Simulation summary

Crystal & Space group & System & Functional & Remark & Result \\
\hline
hexagonal niobium nitride & P-6m2, no. 187 & vacancy-mediated silicon diffusion, Nb-site substitutional–vacancy pair, vacancy also on the Nb site & r2SCAN & not checked against measurements; activation energies built on it missed their lab check & E_m in the (001) plane 3.44 eV; upper bound on the 3D migration barrier 3.99 eV; peak energy of the highest impurity–vacancy exchange step, measured from the most strongly bound impurity–vacancy pair 3.44 eV \\
Ge substituting for W in free-standing monolayer 2H-WS2 & - & - & rev-vdW-DF2 & a lower bound, as the guest's own compounds aren't counted; not checked against measurements & neutral defect formation energy (W-rich, Ge from diamond-structure Ge) 5.16 eV; neutral defect formation energy (S-rich, Ge from diamond-structure Ge) 2.67 eV \\
cubic platinum dialuminide & Fm-3m, no. 225 & fluorite lattice, pulled along [110], free to deform laterally and in shear & r2SCAN & past the first instability in r2SCAN & dilatation at 20% applied strain in tension 11.2 %; dilatation at 21.2% applied strain in tension 11.6 %; dilatation at 21.9% applied strain in tension 11.9 % \\
low-density amorphous structure of InGaZnO4 at 5.24 grams per cubic centimetre & - & Ga atom (bonded to 4 O; 3.97 Å from the defect) at an O vacancy (charge 0; the missing O was bonded to 2 In and 2 Zn; nearest metals In at 1.7 Å, Zn at 1.9 Å, In at 2.1 Å, Zn at 2.1 Å and Ga at 3.4 Å) & HSE06 on r2SCAN geometries & such values missed their lab check; a learned potential made the glass & ⁷¹Ga quadrupolar coupling constant C_Q 16.4 MHz \\
a-HfO2 with a surface OH coverage of 6.7 per nm² & - & inhibitor layer of 1,2-ethanedithiol (bound by ethanedithiol + OH* → C2H5S2* + H2O), simulation cell cross-section 1.19 nm² & r2SCAN+rVV10 & this method missed its lab check on layers' densities and losses; one patch of a glass that a learned potential made; the full layer is unfavourable at 200 °C and 100 Pa & mean reaction energy of the molecules added between 2.5 and 3.3 per nm² 0.26 eV; mean reaction energy of the molecules added between 3.3 and 4.2 per nm² 0.77 eV \\
hydroxylated (0001) surface of α-Al2O3 with a bridging OH density of 15.3 nm⁻² & - & reaction O-H* + ZrCp(NMe2)3 → O-Zr(C5H5)(NMe2)2* + HNMe2 (first ligand exchange), periodic surface cell, 1.37 nm² & r2SCAN+rVV10 & - & q_Bader of the reacting O atom at the TS -1.47 e; q_Bader of the reacting H atom at the TS 0.54 e; q_Bader of the reacting Zr atom at the TS 2.36 e; q_Bader of the reacting N atom at the TS -1.23 e \\
Al(111) bearing 0.9 terrace I per nm² & - & etch step *AlI + *I → AlI2(g) (the Al is an adatom, and takes I from the terrace), 1.10 nm^2 surface supercell & r2SCAN+rVV10 & not checked against measurements; the open-shell product is less sure; the saddle may be that of another motion & highest overall barrier between any state and a later state, with the desorption step counted 2.43 eV \\
gas-phase reaction CoCl2 → CoCl + Cl & - & - & PBE0-D3(BJ) & - & enthalpy of reaction at 298 K 417.9 kJ mol⁻¹; ΔrS at 298 K, 1 bar 122 J/(mol K) \\
B at the (10-13)[1-210] symmetric tilt boundary in hexagonal close-packed Ru & - & at interstitial sites, 2.25 atoms nm⁻² of solute & r2SCAN & - & shortest boron-ruthenium distance 2.12 Å; Bader charge q_B of the B impurity -0.18 e; Δδ_n (normal expansion, relative to clean GB) 0.06 Å \\
surface reaction H2O(ads) + O(ads) → 2 OH(ads) on Mo(110) & - & - & harmonic transition-state theory on optB88-vdW//rev-vdW-DF2 & the same calculation in rev-vdW-DF2 missed its lab check on barriers & log₁₀(k_−1/s⁻¹), reverse step, per site with θ = 1 for each reacting adsorbate, T = 300 °C 8.6 \\
the 180° domain wall on (11-20) in wurtzite ZnO & - & the armchair inversion boundary, at -2% biaxial strain across the polar axis & r2SCAN+rVV10 & not checked against measurements & domain wall energy 244.5 mJ/m²; domain-wall migration barrier per unit area 176.3 mJ/m²; field for barrierless sideways motion of the domain wall as a whole at T = 0 K 21 MV/cm; ΔP between the adjacent domains 188.6 μC cm⁻² \\
α-cristobalite SiO2(101) surface with 4.9 single silanol groups per nm² & - & band of the O-H stretch of weakly hydrogen-bonded OH bonded to Si (2 modes per cell) at the reacting site after the step O-H* + Si(nPr)Cl3 → O-SiCl3* + C3H8, supercell cross-section 1.6 nm² & r2SCAN+rVV10 & such values missed their lab check in r2SCAN+rVV10; the product may have lower forms & harmonic band position averaged over modes with intensities as weights 3755 cm⁻¹; harmonic freq. (deuterated, H → D) 2736 cm⁻¹ \\
a Si dangling bond (backed by one Ge, one O and one Si) near the interface of HfO2/SiO2 on Si0.75Ge0.25(001) strained to Si & - & 0.6 Å into the Si0.75Ge0.25 from interface 1, the upper (001) face of Si0.75Ge0.25 against SiO2, total charge +1, reaction: Si-H + H in a bond of the channel → bare Si + H2 & HISS & one path at one site in one model; the same calculation in HSE06 missed its lab check & energy barrier from the initial state to the transition state 0.98 eV; activation energy of the reverse reaction 0.81 eV; total-energy change from initial to final state 0.17 eV \\
La3InC & Pm-3m & r2SCAN structure & r2SCAN & - & average carrier speed at the Fermi level 3.18 ×10⁵ m/s \\
gaseous WOF4(OH2) & - & - & PBE0-D3(BJ) & - & shortest W-O bond length (center to ligand) 1.670 Å; d_max(W-O), center to ligand 2.393 Å; d(W-F), centre to ligand 1.857 Å; intrinsic atomic orbital partial charge on the central tungsten 2.26 e; Bader partial charge on the W centre 3.31 e \\
cubic rhodium & Fm-3m, no. 225 & free-standing (110) nanofilm (thickness 1.21 nm), number of atomic layers N = 9 & r2SCAN & not checked against measurements; magnetic here, unlike the bulk, perhaps spuriously & energy per atom relative to the bulk crystal at 0 K 0.368 eV per atom; excess energy per unit nominal surface area at 0 K 2.59 J/m2 \\
amorphous Si3N4 with 4.3 NH2 and 4.3 NH per nm² & - & reaction [C5H7O2]* + Ru(tmm)(CO)3 → [C5H7O2]Ru(tmm)(CO)2* + CO (Ru(tmm)(CO)3 = tricarbonyl(trimethylenemethane)ruthenium) at a full inhibitor layer of acetylacetone (enol) (bound by Hacac + NH2* → C5H7O2* + NH3; 3.4 per nm²), 1.16 nm² cell & ωB97M-V//r2SCAN+rVV10 & not checked against measurements; from a constrained structure, not a true saddle; its edge-sharing tetrahedra may be unusually reactive; one patch of a glass that a learned potential made; the slab has a lower form & E_TS − E(separated reactants) 1.45 eV; E_a from the adsorbed state 1.99 eV \\
addition channel of the gas-phase VOCl3 + NH3 reaction leading to V(NH2)(OH)Cl3 & - & - & PW6B95-D3(BJ)//ωB97X-D3(BJ) & not checked against measurements & ΔH_rxn at 298 K 88.4 kJ mol⁻¹ \\
orthorhombic YPdGa2 & Cmcm, no. 63 & r²SCAN geometry, a < c < b setting & r2SCAN & - & average carrier speed at the Fermi level 6.31 ×10⁵ m/s \\
cubic iridium & Fm-3m, no. 225 & interstitial nitrogen at an intrinsic stacking fault on the (111) plane & r2SCAN & not checked against measurements & E_seg at the most favorable fault site, negative for attraction to the fault -0.077 eV \\
zinc-blende silicon carbide & - & Ar_i defect & HSE06 & - & nearest-neighbour Ar–C distance, charge state +2 1.74 Å; nearest-neighbour Ar–C distance, charge state +1 1.74 Å; nearest-neighbour Ar–C distance, charge state 0 1.74 Å \\
wurtzite GaN & P63mc & B on Ga's site, net spin 1 μB at charge +1 and 0 μB at charge 0 & DD-r2SCAN + one-dimensional multiphonon theory with HSE06 coupling & from an extrapolated curve; other routes probably dominate; such values missed their lab check badly, and real capture can be far faster & direct nonradiative multiphonon hole capture cross section at T = 300 K, initial charge state 0 7.3e-23 cm² \\
(2×1)-reconstructed Si(100) surface with each dimer atom capped by a single H & - & band of the antisymmetric N-C stretch of CH3 bonded to N (mixed with the rock of CH3 bonded to N; 2 modes per cell) at the reacting site after the step Si-H* + HfCp(NMe2)3 → Si-Hf(C5H5)(NMe2)2* + HNMe2, supercell cross-section 1.2 nm² & PBEsol & the product may have lower forms & avg. bond length (stretching bonds) 1.443 Å \\
nitrogen-on-oxygen substitutional defect in amorphous indium-gallium-zinc oxide (In:Ga:Zn molar ratio of 1:3:2) & - & O site, original bond lengths Ga–O 1.79 Å, Zn–O 1.94 and 2.10 Å, In–O 2.41 Å, E_F at the CBM, referenced to ½N2 and ½O2 & HISS & a learned potential made the glass; not checked against measurements, and a related check on crystals missed; one site in one model; includes a lasting rearrangement of the glass & defect formation energy, q = +1 6.38 eV \\
surface reaction SiHI2(a) → SiHI(a) + I(a) on the Si termination of TiSi(210) (unit cell axes b < c < a) & - & - & r2SCAN+rVV10//rev-vdW-DF2 & the same calculation in rev-vdW-DF2 missed its lab check; a bond is so stretched that an adsorbate may be little more than its pieces; the path may not begin at the reactant's pose & energy barrier for the surface reaction from the adsorbed initial state 0.07 eV \\
N-containing (101) twin boundary of NiSi (structure type MnP, N in interstitial positions) & - & boundary loaded with 1.98 solute atoms per nm² & r2SCAN + Landauer transport & this method missed its lab check on pure metals' clean boundaries; a lower structure may exist; may not be converged & RA_doped − RA_clean 1.11 fΩ m²; ASR (area-specific resistance) 2.78 fΩ m²; average electron reflection coefficient 63.5 %; G/A (Landauer) 0.2282 ×10¹⁵ S/m² \\
BN & F-43m & interstitial Cl, in the lowest form on its migration path & r2SCAN & not checked against measurements & minimum principal component of the elastic dipole tensor, charge state +1, Fermi level at the valence band maximum (positive for expansion) 37.8 eV; intermediate principal double-force moment of the defect (elastic dipole, positive = expansive), charge +1, Fermi level at the top of the valence band 39.5 eV; largest principal value of the elastic dipole tensor in charge state +1 with the Fermi level at the VBM (positive for lattice expansion) 72.6 eV \\
Cu(100) bearing 1.0 terrace I per nm² & - & etch step *Cu + *I → CuI(g) (the Cu is an adatom, and takes I from the terrace), 1.01 nm^2 surface supercell & r2SCAN+rVV10 & not checked against measurements; a higher saddle may lie on the way & ΔE‡ 0.20 eV; E_a,rev (from the adsorbed products) 0.12 eV; highest overall barrier between any state and a later state, with the desorption step counted 3.65 eV \\
H3PO4-promoted aqueous-phase hydrolysis of the Si-O linkage in the Si(OSiH3)2Cl-OSiH3 cluster representing SiO2 & - & 3 additional explicit H₂O, etchant at 1 mol L⁻¹, alternative pathway (associative) rather than the lowest found & r2SCAN-D4/SMD//B3LYP-D4 & this method missed its lab check; a structure keeps a stray imaginary mode & Gibbs free energy of activation ΔG‡ at 25 °C for the greatest climb from the reactants or any previously reached minimum 71.5 kJ mol⁻¹ \\
H_i in a-In-Ga-Zn-O (In:Ga:Zn = 1:3:6) & - & - & DD-PBE0 & a learned potential made the glass; not checked against measurements; some of its traps are shallow in r2SCAN, and may ionise in a larger cell & standard deviation of the (+1/-1) charge transition level over sites 0.22 eV; spread (1σ) of the +1/-1 defect transition level over sites, once any downhill hop has occurred in each charge state 0.22 eV \\
isolated Zn⁰–Bi⁰ atom pair & - & lowest-energy state found, zero impact parameter, as a function of c.m. collision energy & scalar-relativistic r2SCAN & not checked against measurements & internuclear separation at closest approach for E = 300 eV 0.925 Å; internuclear separation at closest approach for E = 1000 eV 0.682 Å; internuclear separation at closest approach for E = 3000 eV 0.502 Å \\
free-standing (101) slab of polar orthorhombic (Pca21) Hf0.5Zr0.5O2 with 8 cation layers & - & P ∥ c, alternating Hf/Zr planes, 1×2 cell, 3 adsorbed F⁻ (+ face) and 3 O → F (− face) per 74 Å² & one-shot HSE06 on r2SCAN+rVV10 orbitals and geometries & not checked against measurements & relative energy of the parent bulk polymorph, referenced to bulk monoclinic P21/c 66.1 meV per cation; IE shift vs. bare film (from bulk E_v, avg. of both faces) 0.78 eV \\